Computed values

Q: What does HSE06 on r2SCAN+rVV10 geometries give for a substrate-free Hf0.5Zr0.5O2 film with a thickness of 8 cation layers, cut parallel to the (011) plane of the polar Pca21 crystal (polar axis c, Hf and Zr in alternate planes, with 3 × (O replaced by NH) on each face per 37 Å² cell) (remark: not checked against measurements)?
A: The parent-crystal ΔE vs. bulk monoclinic (P21/c) is 66.5 meV per cation.

Q: What does r2SCAN+rVV10 give for the reaction N-SiH2(NEt2)* + H → N-SiH(NEt2)* + H2 (hydrogen abstraction by a radical; following N-H* + SiH2(NEt2)2 → N-SiH2(NEt2)* + HNEt2; the grafted Si is bonded to one NH of the surface) on β-Si3N4(0001) with 6.0 NH2 and 6.0 NH per nm² (1.50 nm² cell) (remark: not checked against measurements)?
A: The E(separated products) − E(separated reactants) is -0.69 eV, the pre-desorption reaction energy E_rxn (vs. separated reactants) is -0.75 eV and the desorption energy E_des of the gaseous product is 0.06 eV.

Q: What does hybrid DFT (HSE06) give for O vacancy with added F near the amorphous SiO2/amorphous InGaZnO4 interface (model 2) (3.2 Å into the amorphous InGaZnO4 from interface 1) (remark: one site in one model; a nearby site is lower; a lower state of another sort isn't counted; a lower structure may be missing; includes a wider rearrangement of the stack; not checked against measurements)?
A: The dissociation energy for release of a free F atom, EF = E_VBM of a-InGaZnO4 is 4.24 eV and the detachment energy of fluorine as a free atom when the Fermi level lies at midgap of amorphous InGaZnO4 is 5.55 eV.

Task: estimate the ωB97X-D3(BJ) result for gaseous WF4(OH)⁺ (singlet, cation of: tetrafluoro(hydroxo)tungsten).
Answer: E_ZPE 0.606 eV, lowest vibrational frequency in the harmonic approximation 22 cm^-1 and highest harmonic frequency ω_max 3750 cm^-1